Calculated properties

Compound & Space group & Functional & Remark & Formation energy [eV/atom] \\
\hline
trigonal Ir$_2$Si$_2$Zn & #164 & rev-vdW-DF2 & doubtful: it includes the strain energy of another functional's geometry & -0.35 \\